Simulation summary

- gaseous [GaI3]2, name: gallium triiodide dimer: ωB97X-D3(BJ) Hirshfeld charge on each Ga atom 0.23 e, least positive Hirshfeld charge on one I atom -0.14 e, most positive Hirshfeld charge on one I atom 0.04 e